{"formula": "MnCrC2O6", "sg": "R-3", "xc": "GGA-PBE", "volume [Å³ per atom]": 10.2}
{"formula": "ilmenite ZnSnO3", "case": "+1.5% biaxial strain in the (0001) plane", "xc": "GGA-PBEsol", "lowest optical phonon at the zone centre (negative if imaginary) [cm⁻¹]": 107.4}
{"formula": "GeSi3C4", "sg": "P3m1", "case": "+0.75% biaxial strain in the (0001) plane", "xc": "HSE06@PBE", "calculated smallest direct gap [eV]": 4.335}
{"formula": "ordered PbS0.5Se0.5", "sg": "R-3m", "xc": "GGA-PBE", "volume [Å³ per atom]": 28.5}
{"formula": "ordered Ba0.5Sr0.5HfO3", "sg": "Amm2", "xc": "GGA-PBEsol", "volume [Å³ per atom]": 14.1}
{"formula": "BiSbI6", "case": "sheet", "xc": "HSE", "calculated band gap [eV]": 2.92}
{"formula": "TaWO5", "sg": "Amm2", "xc": "GGA-PBEsol", "volume [Å³ per atom]": 13.5}
{"formula": "Ag4Bi", "sg": "Ccce", "xc": "LDA", "density of states within about 0.2 eV of the Fermi level [states/eV per atom]": 0.319}
{"formula": "B2NP", "sg": "P3m1", "xc": "GGA-PBE", "volume [Å³ per atom]": 8.8}
{"formula": "SiC", "sg": "P3m1", "xc": "Tersoff (force field)", "bulk modulus [GPa]": 241, "observed": "SiC (β, F-43m): bulk modulus 220 GPa"}
{"formula": "Sr2GaNbO6", "sg": "P4/mmm", "xc": "PET-OMat-S (machine-learned potential)", "volume [Å³ per atom]": 13.0}
{"formula": "Ag2InScF6", "sg": "Fm-3m", "xc": "r²SCAN", "remark": "doubtful: it includes the strain energy of another functional's geometry", "energy of formation [eV per atom]": -2.38}